Calculated properties

r²SCAN+rVV10 run on freestanding (011)-oriented HfO2 thin film 8 cation layers thick, cut from the ferroelectric orthorhombic Pca2_1 phase, polar axis c, with 1 H2O taken up on each face and 1 × (H⁺ taken off on the positive face and H⁺ added on the negative face) per 37 Å² cell (remark: not checked against measurements) finished: interlayer relaxation between cation layers 1 and 2 relative to the bulk (numbered from the positive polar surface) = -22.2 %, interlayer relaxation between cation layers 2 and 3 relative to the bulk (numbered from the positive polar surface) = 10.8 %, interlayer relaxation between cation layers 3 and 4 relative to the bulk (numbered from the positive polar surface) = -3.1 %, interlayer relaxation between cation layers 4 and 5 relative to the bulk (numbered from the positive polar surface) = 2.2 %, interlayer relaxation between cation layers 5 and 6 relative to the bulk (numbered from the positive polar surface) = -1.9 %, interlayer relaxation between cation layers 6 and 7 relative to the bulk (numbered from the positive polar surface) = 3.7 %
r²SCAN+rVV10 run on free-standing (100) slab of monoclinic (P21/c) ZrO2 with 6 cation layers, 1×2 cell, bare (remark: this method missed its lab check) finished: interlayer relaxation between cation layers 1 and 2 relative to the bulk (numbered from the surface, averaged over both faces) = -2.2 %, interlayer relaxation between cation layers 2 and 3 relative to the bulk (numbered from the surface, averaged over both faces) = 0.2 %, interlayer relaxation between cation layers 3 and 4 relative to the bulk (numbered from the surface, averaged over both faces) = -0.3 %